InGaZnO$_{4}$ [P2/m], (Sn$_{\mathrm{Ga}}$ + Va$_{\mathrm{O}}$) complex, ordered-cation cell, O site, neighbours 2 Ga + 2 Zn, d$_{avg}$ = 1.99 Å, M = 0 μB (q = +3), M = 1 μB (q = +2), metastable at q = +3
functional: HSE06
remark: one charge is never the lowest (negative U); the pair isn't bound at some charges
(2+/3+) thermodynamic transition level above the valence band edge: 0.93 eV
(2+/3+) thermodynamic transition level below the conduction band edge: 2.09 eV

amorphous In-Ga-Zn oxide (In:Ga:Zn = 10:1:1), In atom (bonded to 5 O and 1 H; to 6 O without the defect; 1.93 Å from the defect) at an O vacancy holding two H (charge 0; as two H on metals; the missing O was bonded to 2 In, 1 Ga and 1 Zn; nearest metals Ga at 2.2 Å, Zn at 2.2 Å, In at 2.2 Å, In at 2.3 Å and In at 3.6 Å)
functional: HSE06 on r²SCAN geometries
remark: such values missed their lab check, which had only other elements; a learned potential made the glass
¹¹⁵In quadrupolar coupling constant C_Q: -145 MHz

sapphire (Al$_{2}$O$_{3}$), Ag$_{\mathrm{Al}}$ defect, ground-state structure at each charge state q
functional: DD-r²SCAN
remark: the supercell may bias an open shell's anisotropy; not checked against measurements
P$_{min}$ (q = -1, E$_{F}$ at VBM), lowest principal value of the elastic dipole tensor P$_{ij}$ (P > 0 for expansion): 11.5 eV
elastic dipole P$_{mid}$ (intermediate eigenvalue, positive for outward expansion of the crystal), charge -1, E$_{F}$ = VBM: 21.9 eV
elastic dipole tensor, max. principal value (q = -1, E$_{F}$ at VBM, > 0 for expansion): 27.2 eV

Al$_{3}$Nb [I4/mmm], randomly placed Nb vacancies, DO22 structure, 6.2 defects/100 lattice sites = 25% of Nb positions
functional: PBEsol
density: 4.03 g/cc
relative volume difference from the pristine crystal with the same number of sites (uncertain by 0.5 percentage points or more): -1.0 %

amorphous 5:1:3 indium-gallium-zinc oxide, O atom (bonded to 3 In and 1 Ga; 2.88 Å from the defect) at an O vacancy (charge +2; the missing O was bonded to 3 In and 1 Zn; nearest metals In at 2.3 Å, In at 2.7 Å, Zn at 2.7 Å, In at 2.8 Å and In at 3.4 Å)
functional: HSE06 on r²SCAN geometries
remark: such values missed their lab check; a learned potential made the glass; includes a lasting rearrangement of the glass
C_Q (e²qQ/h) of ¹⁷O: -4.64 MHz

hydroxylated (-111) surface of monoclinic ZrO$_{2}$, bearing 4.5 bridging OH groups per square nanometre, reaction O-Zr(C5H5)(NMe2)2* → O-Zr(C5H5)(NMeCH2)* + HNMe2 (hydrogen transfer between ligands; following O-H* + ZrCp(NMe2)3 → O-Zr(C5H5)(NMe2)2* + HNMe2; the grafted Zr is bonded to two O of the surface), in-plane supercell area 1.33 nm²
functional: HSE06-D3(BJ)//r²SCAN+rVV10
remark: not checked against measurements
ΔE‡: 2.12 eV
reverse activation energy from the adsorbed products: 0.36 eV
overall kinetic barrier for reaction and desorption (largest cumulative climb between any state and a later one): 2.32 eV

NiAl [Pm-3m], cleavage on the (211) plane, for a stepped cleave in a cell measuring 4.95 by 8.09 Å
functional: PBEsol on rescaled r²SCAN geometries
remark: not checked against measurements
relaxed cleavage energy (sum over both faces, most stable structure found in r2SCAN): 4.22 J m-2

neutral He atom interacting with a neutral Y atom in vacuum, vs. E$_{cm}$, classical scattering on the repulsive part of V(r), lowest state found
functional: scalar-relativistic r²SCAN
remark: not checked against measurements
momentum transfer cross-section σ$_{mt}$ at a collision energy of 100 eV: 1.68 Å²
momentum transfer cross-section σ$_{mt}$ at a collision energy of 300 eV: 0.813 Å²
momentum transfer cross-section σ$_{mt}$ at a collision energy of 1000 eV: 0.307 Å²
momentum transfer cross-section σ$_{mt}$ at a collision energy of 3000 eV: 0.105 Å²